Simulation summary

Task: estimate the PET-MAD-S 1.6 (machine-learned potential) result for the neutral nitrogen vacancy (V$_\text{N}$) (site 3 of 4) in hafnium titanium nitride (HfTi$_{5}$N$_{6}$) (P4/mmm, No. 123) (relative to the pure elements, supercell of 48 atoms).
Answer: ΔE$_{f}$ 2.6 eV